Calculations on Cs₆OSe₂ (#164) with GGA-PBEsol yield an average electron effective mass of 0.31 m_0.

With SG4, we obtain for TlRb₂CO₃F (#11) an average electron effective mass of 0.94 m_0.

With r²SCAN, we obtain for pseudobrookite TiSc₂O₅ an average electron effective mass of 3.32 m_0.

Calculations on CdVI₄ (#12) with r2SCAN+D3(BJ) yield an average electron effective mass of 0.47 m_0.

Calculations on AuRb₂Br (#225) with PBEsol+SOC yield an average electron effective mass of 0.49 m_0.

With r2SCAN+rVV10, we obtain for AlLiS₂ (#122) an average electron effective mass of 0.42 m_0.

With LDA, we obtain for CdPbTe₂ (#156) (remark: doubtful) an average electron effective mass of 0.33 m_0.

With GGA-PBEsol, we obtain for BaS₂ (#139) an average electron effective mass of 0.50 m_0.

Calculations on CaAgSb (P63mc) with MGGAC yield an average electron effective mass of 0.36 m_0.

With r²SCAN, we obtain for Al₂Na₂SSe₃ (#5) an average electron effective mass of 0.26 m_0.

Calculations on Nb₂CdMgS₇ (#5) with GGA-PBEsol (remark: doubtful: the gap is so narrow that the bands may be inverted) yield an average electron effective mass of 0.32 m_0.

Calculations on SnIn₂ZnO₆ (#146) with v2-sregTM yield an average electron effective mass of 0.19 m_0.

With HSEsol, we obtain for BaRbP (#194) an average electron effective mass of 0.31 m_0.

With MN15-L, we obtain for GaOsNbMg (#216) an average electron effective mass of 0.31 m_0.

Calculations on Mg₄SiGeO₈ (#156) with LDA yield an average electron effective mass of 0.41 m_0.

With GGA-PBEsol, we obtain for Cd₄S₃Te (#115) an average electron effective mass of 0.08 m_0.

Calculations on BeCdSe₂ (#8) with r²SCAN yield an average electron effective mass of 0.18 m_0.

With SG4, we obtain for CdZnOS (#9) an average electron effective mass of 0.09 m_0.

Calculations on Zn₂Ge₂P₃Bi (#5) with GGA-PBEsol yield an average electron effective mass of 0.06 m_0.

Calculations on HfNa₂Cl₄Br₂ (#87) with AM05 (remark: doubtful) yield an average electron effective mass of 3.04 m_0.

Calculations on CdPb₅S₆ (#164) with GGA-PBEsol (remark: doubtful) yield an average electron effective mass of 0.23 m_0.

Calculations on Cd₃MgAt₈ (#121) with r2SCAN+D3(BJ) yield an average electron effective mass of 0.18 m_0.

With LDA, we obtain for AuSiAs (R3m) an average electron effective mass of 0.16 m_0.

With r2SCAN+D3(BJ), we obtain for Zr₂HfSiO₈ (#121) an average electron effective mass of 1.51 m_0.